Calculated properties

Ba12Ni2Pb3 (I4/mmm) by the learned potential PET-OMATPES, at its own relaxed structure and not DFT's => MLIP-relaxed volume 42.38 Å3/atom, MLIP formation energy (MLIP-relaxed structures) -0.356 eV atom⁻¹, MLIP energy above competing phases (MLIP-relaxed structures) 98 meV/atom
double perovskite Ba2MoNiO6 by PBE => mass per unit volume 6.57 g/cm3, energy above the convex hull of competing phases 72 meV/atom, E_coh 5.56 eV atom⁻¹
tetragonal As4Li2Mn5 (I-42m) by HSE06 => calculated minimum direct band gap 1.70 eV
cubic Mn2Np (Fd-3m) by r2SCAN => net magnetization 0.6 Bohr magnetons per atom [measured: saturation moment per atom 0.13 μB (cubic Laves phase (MgCu2 type), magnetization)]
tetragonal H6MgMnV (P4/nmm) by r2SCAN => net magnetization 0.2 Bohr magnetons per atom
KMg(CO3)(HCO3)·H2O (P1) by r2SCAN => mass per unit volume 2.41 g/cm3, energy above the convex hull of competing phases 42 meV/atom, E_coh 4.86 eV atom⁻¹
β-silver tetraiodomercurate(II), gap: HSE06, wavelength: 450, thickness: 500 by r²SCAN+rVV10 with independent particles and HSE06's gap => variation of the optical absorption onset with polarisation 0.06 eV, α at λ = 450 nm 7.17 per μm, maximum theoretical power conversion efficiency (PCE) of a solar absorber layer 500 nm thick 17.4 %, independent-particle electronic dielectric constant 5.18
tetragonal Ca2Cl2O5Ti2 (I4/mmm) by optB86b-vdW => net magnetization 0.0 Bohr magnetons per atom
Mn2Ga3 (I4/mmm) by r2SCAN => ΔE_f -0.1 eV atom⁻¹
orthorhombic Ag2K2S4Ti (C222) by HSE06 => calculated minimum direct band gap 2.85 eV
cubic potassium hexaboride (Pm-3m) by r2SCAN => ΔE_f -0.1 eV atom⁻¹
rhombohedral BaIPSr (R-3m), gap: G0W0, wavelength: 450, thickness: 500 by G₀W₀@r²SCAN => calculated E_g (G0W0, target gap for shifting the spectrum) 2.49 eV